Computed values

[HSE06 hybrid DFT] AgAuGa2Te4 in I-4: calculated smallest direct gap = 0.75 eV
[r2SCAN meta-GGA] tetragonal Ca3YO4 in I4/mmm, #139: modulus of rigidity = 87 GPa, E = 214 GPa